| formula | symmetry | functional | refractive index at 589 nm (along b) | refractive index at 589 nm (nearly perpendicular to the ab plane) | refractive index at 589 nm (at 4° from a) |
|---|---|---|---|---|---|
| ordered Ag3AuSe1.5S0.5 | C2 | r²SCAN shifted to the HSE06 gap | 3.33 | 3.36 | 3.41 |